CF(ads) on TiN(111) with NH termination, one NH on every next nitrogen lattice site (coverage 1.08 per nm², intact) was studied in rev-vdW-DF2 (remark: not checked against measurements; an idealized termination; at best metastable, as a reacted form is lower in r2SCAN+rVV10; a bond of the surface opens), where its adsorption energy (negative if bound) equals -2.98 eV.

one more CO adsorbate on a Rh(211) slab preloaded with 5.6 CO per nm² (1.07 nm² cell) was studied in r²SCAN+rVV10//rev-vdW-DF2 (remark: the same calculation in rev-vdW-DF2 missed its lab check on clean surfaces; the slab's lower magnetic state isn't used), where its adsorption energy E<sub>ads</sub> (negative = bound) equals -2.10 eV and its adsorption energy difference from the bare surface (positive if weaker) equals 0.27 eV.

SiH<sub>4</sub>/chlorinated m-HfO<sub>2</sub>(-111) with 2.3 terminal + 6.9 bridging Cl nm⁻² (coverage 0.76 per nm², intact) was studied in rev-vdW-DF2//r²SCAN+rVV10 (remark: not checked against measurements), where its adsorption energy (negative if bound) equals -0.18 eV.

Within r²SCAN+rVV10//rev-vdW-DF2, SiF<sub>2</sub> on the Ni/Si-terminated (111) surface of NiSi (remark: the same calculation in rev-vdW-DF2 missed its lab check; some starts fell apart, so it may be short-lived) is found to have an adsorption energy E<sub>ads</sub> (negative = bound) of -2.56 eV and a formation energy referenced to gas-phase HF, SiH<sub>4</sub> and H<sub>2</sub> of -3.41 eV.

CH<sub>2</sub>CHOH adsorbed on the Ru (0001) facet was studied in r²SCAN+rVV10//rev-vdW-DF2 (remark: the same calculation in rev-vdW-DF2 missed its lab check), where its adsorption energy E<sub>ads</sub> (negative = bound) equals -1.83 eV and its formation energy referenced to gas-phase CH<sub>4</sub>, H<sub>2</sub>O and H<sub>2</sub> equals 1.44 eV.

Within rev-vdW-DF2, a CH<sub>3</sub>CH(CH<sub>3</sub>)OH surface species on C54-TiSi<sub>2</sub>(131) with Si and Ti in the outermost layer (axis lengths a < b < c) (remark: this method missed its lab check) is found to have an adsorption energy E<sub>ads</sub> (negative = bound) of -1.48 eV and a formation energy referenced to gas-phase CH<sub>4</sub>, H<sub>2</sub>O and H<sub>2</sub> of 0.65 eV.

Within HSE06-D3//r²SCAN+rVV10, Hf(NEtMe)4 adsorbed on dried amorphous SiO2, with strained, exposed Si and 1.4 free OH per nm² (coverage 0.69 per nm², intact) (remark: the same calculation in r2SCAN+rVV10 missed its lab check; one small patch, and a learned potential made the glass; the surface is metastable, as it has a lower form; at best metastable, as a reacted form is lower in r2SCAN+rVV10) is found to have an adsorption energy (negative if bound) of -1.93 eV.

CH<sub>3</sub>OH on Cl-precovered Ir(111) (7.8 Cl/nm²) (1.03 nm² cell) was studied in optB88-vdW//rev-vdW-DF2 (remark: the same calculation in rev-vdW-DF2 missed its lab check on clean surfaces; the layer rearranges into a higher form than its reference, and a lower one may exist; the search may have missed a lower arrangement of the layer), where its adsorption energy E<sub>ads</sub> (negative = bound) equals -0.69 eV and its adsorption energy difference from the bare surface (positive if weaker) equals 0.03 eV.

CH<sub>4</sub> adsorbed on Cl-terminated Si(111), with one Cl on each top Si atom (coverage 0.87 per nm², intact) was studied in r²SCAN+rVV10 (remark: not checked against measurements), where its adsorption energy (negative if bound) equals -0.10 eV.

Within rev-vdW-DF2, H<sub>2</sub>O<sub>2</sub> adsorbed on the Ni (111) facet (remark: this method missed its lab check) is found to have an adsorption energy E<sub>ads</sub> (negative = bound) of -0.56 eV and a formation energy relative to H<sub>2</sub>O(g) and H<sub>2</sub>(g) of 2.88 eV.

Within RPA@PBEsol//r²SCAN+rVV10, pyridine adsorbed on bare α-Al2O3(0001) (coverage 0.73 per nm², intact) is found to have an adsorption energy (negative if bound) of -1.89 eV.

Within vdW-DF2, SiF<sub>4</sub> on the bare copper (111) surface (coverage 1.14 per nm², intact) (remark: the same calculation in r2SCAN+rVV10 missed its lab check) is found to have an adsorption energy (negative if bound) of -0.21 eV.

MoO<sub>2</sub>Cl<sub>2</sub> on the bare GaN(10-10) surface (coverage 1.01 per nm², intact) was studied in rev-vdW-DF2//r²SCAN+rVV10 (remark: not checked against measurements; partly dissociated, with a bond stretched by over 18%; at best metastable, as a reacted form is lower in r2SCAN+rVV10), where its adsorption energy (negative if bound) equals -2.60 eV.

Within rev-vdW-DF2, CH3NHCH2CH2N(CH3)CH3 adsorbed on Si-terminated CoSi2(111) (remark: this method missed its lab check) is found to have an adsorption energy E<sub>ads</sub> (negative = bound) of -1.77 eV and a formation energy referenced to gas-phase CH<sub>4</sub>, NH<sub>3</sub> and H<sub>2</sub> of 3.22 eV.

InCl<sub>3</sub> adsorbate on a clean TiO<sub>2</sub>(101) substrate (anatase phase) (coverage 0.86 per nm², intact) was studied in r²SCAN+rVV10 (remark: not checked against measurements; counts from the monomer, though the vapour can be largely dimers), where its adsorption energy (negative if bound) equals -2.26 eV.

Hf(OEt)4 adsorbed on 4H-SiC(0001), with one OH on each top Si atom (coverage 0.56 per nm², intact) was studied in r²SCAN+rVV10 in VASP (remark: not checked against measurements; an idealized termination; counts from the monomer, though the vapour can be largely dimers; at best metastable, as a reacted form is lower in r2SCAN+rVV10), where its adsorption energy (negative if bound) equals -1.46 eV.